Simulation summary

Crystal & Case & Theory & Remark & ¹⁷⁷Hf Fermi contact hyperfine interaction [MHz] & Dipolar ¹⁷⁷Hf hyperfine coupling constant T (A∥ = a$_{iso}$ + 2T) [MHz] \\
\hline
m-HfO$_{2}$ & pair made of F substituting for O and Ca substituting for Hf (F$_{O}$–Ca$_{Hf}$), charge 0, spin 1/2, on the O site with 3 Hf at a mean 2.08 Å, about C1 symmetry, nucleus: Hf with 7 O at 2.04 to 2.24 Å, 3.19 Å from the atom with the most spin & PBEsol on HSE06 geometries & this charge is never the stable one; the isotropic part lacks core polarization & -6.13 & -0.22 \\